formula & space group & system & functional & remark & result \\
\hline
reaction Ir(EtCp)(CO)2* + O* → Ir(CO)2* + cyclo[C(CH2CH3)(O)CHCHCHCH]* on Ir(111) precovered with 7.4 O per nm² & - & 1.61 nm² of surface per periodic cell & harmonic transition-state theory on rev-vdW-DF2 & this method missed its lab check on clean surfaces' barriers; the barrier may be too low, as DFT didn't follow the whole path; DFT didn't follow the whole path; may be too fast, as any rise to the separated fragments isn't counted & log10 of the forward rate constant in s⁻¹ (200 °C, per site at unit coverages) -3.3; log10 of the forward rate constant in s⁻¹ (300 °C, per site at unit coverages) -0.4; log10 of the forward rate constant in s⁻¹ (400 °C, per site at unit coverages) 1.7 \\
Hf(NMe2)4 adsorbed on bare amorphous HfO2 & - & molecular adsorbate, areal density 0.84 nm⁻² & r2SCAN+rVV10 & not checked against measurements; one small patch, and a learned potential made the glass & adsorption energy (negative if bound) -3.87 eV \\
Ge dangling bond with mixed back-bonding (two Si, one Ge) near SiO$_2$-covered relaxed Si$_{0.5}$Ge$_{0.5}$(001) & - & 0.5 Å into the Si0.5Ge0.5 from interface 2, total charge 0, reaction: Ge• + HCl → Ge-Cl + H & HSE06 hybrid DFT & one path at one site in one model; the released atom ends up bonded, not free; not checked against measurements & reaction energy (final less initial state) -0.62 eV \\
a single Re adatom on Pd(111) & - & - & transition-state theory on RPBE with PBEsol's prefactor & the same calculation in r2SCAN+rVV10 missed its lab check on barriers; functionals disagree on its spin; the slab's magnetism may be an artefact; the prefactor is assumed, and may be tenfold off & rate per path of exchange with a surface atom (25 °C) 30000 s⁻¹; rate per path of exchange with a surface atom (100 °C) 1.3e+06 s⁻¹; rate per path of exchange with a surface atom (250 °C) 9e+07 s⁻¹; rate per path of exchange with a surface atom (400 °C) 9.5e+08 s⁻¹ \\
wurtzite ZnO(10-10) bearing 11.9 F per nm² after fluorination & - & Si atom (bonded to N and 3 C) of intact adsorbed SiMe3(NMe2), surface coverage 0.75 nm⁻² & PBEsol ΔSCF on r2SCAN+rVV10 geometries & not checked against measurements; the surface is metastable, as it has a lower form; a bond of the surface opens & core-level Si 2p3/2 binding-energy shift (relative to Si bonded to N and 3 C in gaseous SiMe3(NMe2)) 1.31 eV \\
α-Al2O3 & R-3c & interstitial Mo, charge +2, spin 1, about S6 symmetry, nucleus: Mo with 6 O at 2.07 Å and 2 Al at 2.30 Å, part of the defect and with the most spin & HSE06 hybrid DFT & not checked against measurements & quadrupole coupling eQVzz/h of ⁹⁵Mo 0.84 MHz; field-gradient asymmetry η 0.00 \\
reaction Ru(CH3)Cp(CO)2* → RuCp(CO)2* + CH3* on Ru(0001) precovered with 6.3 CH3 per nm² & - & 1.59 nm² of surface per periodic cell & RPBE//rev-vdW-DF2 & the layer rearranges into a higher form than its reference, and a lower one may exist; the search may have missed a lower arrangement of the layer; the reactant is unbound in this method, so this means little & activation barrier from the adsorbed reactant 0.83 eV \\
short-circuited TaN(111)/Hf$_{0.5}$Zr$_{0.5}$O$_2$(001)/TaN(111) capacitor with a polar Pca2_1 film and Ta-terminated electrodes & - & 8 cation planes thick, ordered alloy, rock-salt TaN strained to fit the film, abrupt single-domain model, polarization counted from cubic fluorite, with 1/2 F added for each outermost cation at its top interface & spin-polarized r2SCAN+rVV10 on geometries relaxed without spin & not checked against measurements; an electrode reconstructed & energy difference between the polarities (polarized up minus down) -0.06 J/m² \\
the aqueous cleavage of the Ti-N bond of Ti(OOH)(OH)2-NHTi(OH)3 (a cluster model of titanium nitride in peroxide) by H3PO4 & - & 3 further explicit waters, etchant at 1 mol/L, a path on which the metal first binds the new group & PBE0-D3(BJ)/SMD//B3LYP-D4 & this method missed its lab check; the metal has fewer neighbors than in many solids, so may react far more easily than its film; the metal may hold too few waters; ωB97M-V's barriers on metals are below measured ones; forms with a further bridge, which can be much lower, were left out & Gibbs energy barrier at 25 °C (largest rise from the reactants or any minimum reached first) 34.3 kJ/mol; log10 of the Eyring rate per bond in s⁻¹ (25 °C, 1 mol/L of etchant) 6.8 \\
gas-phase oxidative addition Rh(MeCp) + CH3CH2I → Rh(C2H5)(MeCp)I & - & - & PBE0-D3(BJ)//ωB97X-D3(BJ) & the same calculation in ωB97M-V missed its lab check on transition metals' reaction enthalpies & reaction enthalpy at 298 K -267.2 kJ/mol \\
bare (111) slab of bixbyite-phase In$_2$O$_3$ & - & surface In atom (bonded to 5 O, and to S of the adsorbate; 1.2 Å below the adsorbate-free surface's top heavy atom) beside intact adsorbed EtSH, surface coverage 0.56 nm⁻² & HSE06 ΔSCF on r2SCAN+rVV10 geometries & its lab check passed, but had no case like this; at best metastable, as a reacted form is lower & core-level In 3d5/2 binding-energy shift (relative to the substrate's own line) 0.24 eV \\
amorphous oxide of In and Zn in the atomic ratio 1:2 & - & O atom (bonded to 1 In and 3 Zn; 2.98 Å from the defect) at an O vacancy holding two H (charge 0; as two H on metals; the missing O was bonded to 2 In and 2 Zn; nearest metals In at 2.1 Å, Zn at 2.2 Å, Zn at 2.4 Å, In at 2.8 Å and Zn at 3.0 Å) & r2SCAN meta-GGA & such values missed their lab check; a learned potential made the glass; includes a lasting rearrangement of the glass & quadrupole coupling C_Q of ¹⁷O -2.31 MHz; field-gradient asymmetry η 0.44 \\
α-quartz SiO$_2$(10-10) with 7.6 vicinal ≡Si-OH per nm² & - & Cl atom (bonded to Al; accepting an H bond from O) of intact adsorbed AlMe2Cl, surface coverage 0.76 nm⁻² & HSE06 ΔSCF on r2SCAN+rVV10 geometries & its lab check passed, but had no case like this & core-level Cl 2p3/2 binding energy (from the vacuum level of the adsorbate-free surface, calibrated to one measured line) 204.37 eV \\
solid Cd(C17H29)2 (C17H29 has SMILES CC(C)(C)c1cc(C(C)(C)C)[c-](C(C)(C)C)c1) & - & molecular crystal, space group P21/c, Z = 2 in the primitive cell & r2SCAN-D4//rev-vdW-DF2 & the same calculation in rev-vdW-DF2 missed its lab check on differences between like compounds & static sublimation energy (no vibrations) 137.9 kJ/mol; sublimation enthalpy at 298 K (estimated as the static energy minus 2RT) 132.9 kJ/mol; D4 dispersion part of the static sublimation energy 105.1 kJ/mol \\
the aqueous cleavage of the Sc-O bond of Sc(OH)2(H2O)-OSc(OH)2(H2O) (a cluster model of Sc2O3) by HF & - & 3 further explicit waters, etchant at 1 mol/L, a path on which the metal first binds the new group & r2SCAN-D4/SMD//B3LYP-D4 & this method missed its lab check; the change with temperature is unreliable; the metal has fewer neighbors than in many solids, so may react far more easily than its film; the metal may hold too few waters; ωB97M-V's barriers on metals are below measured ones; forms with a further bridge, which can be much lower, were left out & log10 of the Eyring rate per bond in s⁻¹ (80 °C, 1 mol/L of etchant) 7.6 \\
gas-phase reaction Hf(CH3O)3Cp + SiH(OSiH3)3 → Hf(Si(OSiH3)3)(CH3O)3 + CpH & - & second reactant: a molecular model of a hydride; surface modeled: silica & transition-state theory with Eckart tunneling on PW6B95-D3(BJ)//ωB97X-D3(BJ) & not checked against measurements; another of the model's groups binds in the highest saddle, which may lie too low & log10 of the rate constant in cm³ molecule⁻¹ s⁻¹ (100 °C, high-pressure limit) -49.2; log10 of the rate constant in cm³ molecule⁻¹ s⁻¹ (200 °C, high-pressure limit) -42.4; log10 of the rate constant in cm³ molecule⁻¹ s⁻¹ (300 °C, high-pressure limit) -37.8; log10 of the rate constant in cm³ molecule⁻¹ s⁻¹ (400 °C, high-pressure limit) -34.6 \\
cubic BAs & #216 & boron-site nickel, total magnetic moment 3 μB for q = 0 and 2 μB for q = -1 & HISS & such values missed their lab check & vertical emission energy if radiative (electron capture at charge 0) 1.41 eV; vertical photoionization energy (electron release from charge -1) 1.73 eV; vertical emission energy if radiative (hole capture at charge -1) 0.42 eV; vertical photoionization energy (hole release from charge 0) 0.74 eV \\
cubic V$_3$Si & #223 & randomly distributed substitutional V on Si sites, 25% of Si sites, equivalent to 6.2 per 100 total lattice sites & GGA-PBEsol & - & shortest distance from Si to the nearest Si 3.98 Å; shortest distance from Si to the nearest V 2.57 Å; shortest distance from V to the nearest V 2.30 Å \\
cubic Mo & #229 & randomly distributed substitutional Ti on Mo sites, c = 25.0/100 per lattice site, no phonons, direction-averaged & PBEsol + Kubo-Greenwood & - & residual resistivity 20.7 μΩ cm; residual resistivity per defect concentration 0.83 μΩ cm per % of sites \\
Ru(cyclo[C(CH$_2$CH$_2$)CHCHCHCH])* dissociation on Al/Ru-terminated RuAl(110) (yielding Ru* + cyclo[C(CH$_2$CH$_2$)CHCHCHCH]*) & - & - & RPBE//rev-vdW-DF2 & the saddle has no imaginary mode on a rigid slab; a much lower path may exist; DFT didn't follow the whole path & activation barrier from the adsorbed reactant 1.65 eV \\
the reaction CHCHCHC* → CHCHCH* + C* on Rh(100) & - & - & RPBE//rev-vdW-DF2 & not checked against measurements & reaction energy (each species adsorbed separately) -0.53 eV \\
4H-SiC(000-1):H (one H per top C atom) following adsorption of 24.4 O per square nanometre & - & removal of one surface atom as SiO(g), simulation cell with a 0.98 nm² cross-section parallel to the surface & r2SCAN+rVV10 & not checked against measurements; a rebuilt layer, which a real surface needn't reach; an upper bound; on the hexagonally stacked one of this polytype's two terraces & removal energy (at the easiest site found, with any ligands taken from the surface) 8.56 eV \\
the reaction Si2H6* → SiH3SiH2* + H* on Si-terminated NbSi2(10-12) precovered with 5.2 I per nm² & - & 1.53 nm² cell & rev-vdW-DF2 & this method missed its lab check on clean surfaces' barriers; the layer rearranges into a higher form than its reference, and a lower one may exist; no saddle, as the path falls straight to the products; the top lies below the separated reactants or products & energy of the proposed path's top above the separately adsorbed products 0.62 eV \\
antipolar orthorhombic (Pbca) HfO2 with La on 12.5% of the cation sites and compensating vacancies on 3.12% of the O sites & - & clamped to the polar phase's (111) plane at +2% biaxial strain, in its own lowest orientation, one quasi-random Hf28La4O62 cell & GGA-PBEsol & not checked against measurements & shortest edge of the pseudocubic cell 5.107 Å; middle edge of the pseudocubic cell 5.178 Å; longest edge of the pseudocubic cell 5.293 Å \\
HfSiO4 & I41/amd & P on Si's site next to Si on Hf's site, charge 0, spin 1/2, about C1 symmetry & HSE06 hybrid DFT & - & net spin on all the Hf atoms 0.01 electrons; net spin on all the O atoms 0.36 electrons; net spin on all the P atoms 0.00 electrons; net spin on all the Si atoms 0.63 electrons \\
(001) facet of monoclinic ZrO$_2$ hydroxylated to 7.5 bridging OH sites per nm² & - & band of the bend of OH bonded to two Zr (the 2nd highest in wavenumber of 3 such; 3 modes per cell) at the reacting site before the step O-H* + MoO2Cl2 → O-MoO2Cl* + HCl, cell covering 1.1 square nanometres & r2SCAN+rVV10 & not checked against measurements & infrared intensity (per cell, field normal to the surface) 40 km/mol \\
amorphous In-Ga oxide (In:Ga = 1:2) & - & Ga atom (bonded to 5 O; 3.30 Å from the defect) at an O vacancy (charge +2; the missing O was bonded to 3 Ga; nearest metals Ga at 2.1 Å, Ga at 2.4 Å, Ga at 2.5 Å, In at 3.2 Å and Ga at 3.3 Å) & LAK on r2SCAN geometries & such values missed their lab check; a learned potential made the glass & quadrupole coupling C_Q of ⁷¹Ga 15.6 MHz \\
solid Bi2(Et)4Te & - & crystal type: molecular, space group: P43212, formula units per primitive cell: 4 & r2SCAN-D4//rev-vdW-DF2 & the same calculation in rev-vdW-DF2 missed its lab check on differences between like compounds & static sublimation energy (no vibrations) 126.6 kJ/mol; sublimation enthalpy at 298 K 123.1 kJ/mol; D4 dispersion part of the static sublimation energy 65.8 kJ/mol \\
the reaction RhF6* → RhF5* + F* on Al/Rh-terminated RhAl(110) precovered with 15.8 Al per nm² & - & 1.01 nm² cell & rev-vdW-DF2 & this method missed its lab check on clean surfaces' barriers; the surface itself rearranges; only an estimate, as no saddle converged; a reactant or product has no intact minimum & energy of the transition state relative to the gas-phase reactant -9.36 eV \\
wurtzite GaN & - & complex of gallium-site lithium and a nitrogen vacancy, charge 0, spin 1/2, about Cs symmetry, nucleus: Ga with 4 N at 1.93 to 1.98 Å, 3.09 Å from the atom with the most spin, mean of 2 alike & DD-PBE0 on HSE06 geometries & this charge is never the stable one; rough, as it's sensitive to the k-mesh; the isotropic part lacks core polarization & isotropic ⁶⁹Ga hyperfine coupling a 29.8 MHz; axial ⁶⁹Ga hyperfine coupling b (A∥ = a + 2b) 2.22 MHz \\
β-Si3N4 & P63/m & C on N's site next to Ge on Si's site, in its lowest form at each charge & HSE06 hybrid DFT & not checked against measurements & relaxation volume (charge -1, Fermi level at the valence band top) 7.6 Å³; relaxation volume (charge -1, Fermi level at the conduction band bottom) 5.4 Å³; slope of the formation energy with tensile biaxial strain in the (001) plane (charge -1, Fermi level at the valence band top) -160 meV/%; slope of the formation energy with tensile strain under uniaxial stress along [100] (charge -1, Fermi level at the valence band top, minimum over orientations) -78 meV/%; slope of the formation energy with tensile strain under uniaxial stress along [100] (charge -1, Fermi level at the valence band top, maximum over orientations) 18 meV/% \\
near-interface oxygen vacancy in the Al$_2$O$_3$/As-terminated In$_{0.5}$Ga$_{0.5}$As(001) stack & - & a-Al$_2$O$_3$, 2.8 Å from interface 1 = upper As-terminated In$_{0.5}$Ga$_{0.5}$As(001) surface in contact with Al$_2$O$_3$ & HSE06 hybrid DFT & one site in one model; shallow levels aren't counted & stable charge across the gap of In0.5Ga0.5As 0.00 e \\